At the r²SCAN+rVV10 with HSE06 band edges level, Se on the Te site in Cu2HgSnTe2Se2 in C2 (at the chemical potential limit most favorable to the defect) shows a defect formation energy at the valence band maximum (q = 0) of 0.10 eV.
At the r²SCAN with HSE06 band edges level, Co incorporated on the Zr sublattice in wurtsalt ZnZrN2 in P3m1 (at the chemical potentials of the host's decomposition phases) shows a defect formation energy at the valence band maximum (q = +3) of 3.06 eV, a defect formation energy at the valence band maximum (q = +2) of 3.28 eV, a defect formation energy at the valence band maximum (q = +1) of 3.55 eV, a defect formation energy at the valence band maximum (q = 0) of 4.08 eV, a defect formation energy at the valence band maximum (q = -1) of 4.81 eV and a defect formation energy at the valence band maximum (q = -2) of 6.12 eV.
At the r²SCAN+rVV10 with HSE06 band edges level, B vacancy in h-BN in P63/mmc (in the growth that favours it most) (remark: The perfect crystal gains by a distortion that a defect or a carrier set off in another calculation, so it is probably unstable at 0 K, and these numbers are for the undistorted form) shows a defect formation energy at the valence band maximum (q = +3) of 7.13 eV, a defect formation energy at the valence band maximum (q = +2) of 6.76 eV, a defect formation energy at the valence band maximum (q = +1) of 6.95 eV, a defect formation energy at the valence band maximum (q = 0) of 8.33 eV, a defect formation energy at the valence band maximum (q = -1) of 9.95 eV and a defect formation energy at the valence band maximum (q = -2) of 14.37 eV.
According to r²SCAN with HSE06 band edges, Sr vacancy in SrZr4(AsO4)6 in R-3 (in the growth that favours it most) has a defect formation energy at the valence band maximum (q = +2) of 2.30 eV, a defect formation energy at the valence band maximum (q = +1) of 2.53 eV, a defect formation energy at the valence band maximum (q = -1) of 4.87 eV and a defect formation energy at the valence band maximum (q = -2) of 6.59 eV.
According to r²SCAN with HSE06 band edges, a missing Sr atom in lithium strontium phosphide Li4SrP2 in R-3m (at the chemical potential limit most favorable to the defect) (remark: further charges may be stable) has a defect formation energy at the valence band maximum (q = +2) of 2.14 eV, a defect formation energy at the valence band maximum (q = +1) of 2.58 eV, a defect formation energy at the valence band maximum (q = 0) of 2.80 eV and a defect formation energy at the valence band maximum (q = -2) of 3.36 eV.
According to r²SCAN with HSE06 band edges, P vacancy in GaAlP2 in P-4m2 (in the growth that favours it most) (remark: further charges may be stable) has a defect formation energy at the valence band maximum (q = -3) of 9.51 eV.
At the r²SCAN+rVV10 with HSE06 band edges level, Ba incorporated on the Rb sublattice in Rb3Pr3P4S16 in P-1 (Wyckoff 2i, x = 0.23, y = 0.42, z = 0.65, growth conditions giving the defect its lowest formation energy) (remark: further charges may be stable) shows a defect formation energy at the valence band maximum (q = +1) of -1.10 eV.
At the r²SCAN with HSE06 band edges level, In incorporated on the Cd sublattice in chalcopyrite cadmium silicon arsenide (at the chemical potential limit most favorable to the defect) (remark: further charges may be stable) shows a defect formation energy at the valence band maximum (q = +1) of -0.38 eV, a defect formation energy at the valence band maximum (q = 0) of 1.05 eV and a defect formation energy at the valence band maximum (q = -1) of 3.07 eV.
At the r²SCAN+rVV10 with HSE06 band edges level, F incorporated on the Te sublattice in magnesium cadmium telluride Mg3CdTe4 in P-43m (at the chemical potential limit most favorable to the defect) shows a defect formation energy at the valence band maximum (q = +1) of 0.45 eV, a defect formation energy at the valence band maximum (q = 0) of 2.52 eV and a defect formation energy at the valence band maximum (q = -1) of 4.07 eV.
According to r²SCAN with HSE06 band edges, a missing B atom in BiB2O4F in P3_2 (at (0.02, 0.4, 0.45) on Wyckoff site 3a, growth optimized to form this defect) (remark: further charges may be stable) has a defect formation energy at the valence band maximum (q = -3) of 11.00 eV.
According to r²SCAN with HSE06 band edges, a H interstitial in magnesium oxide in Fm-3m (at the chemical potential limit most favorable to the defect) has a defect formation energy at the valence band maximum (q = +1) of -0.61 eV, a defect formation energy at the valence band maximum (q = 0) of 4.68 eV and a defect formation energy at the valence band maximum (q = -1) of 9.05 eV.
At the r²SCAN with HSE06 band edges level, interstitial O in NaPr(SeO4)2 in P-1 (in equilibrium with the phases into which the crystal would decompose) shows a defect formation energy at the valence band maximum (q = +2) of 0.15 eV, a defect formation energy at the valence band maximum (q = +1) of 0.59 eV, a defect formation energy at the valence band maximum (q = 0) of 2.86 eV, a defect formation energy at the valence band maximum (q = -1) of 5.40 eV and a defect formation energy at the valence band maximum (q = -2) of 8.82 eV.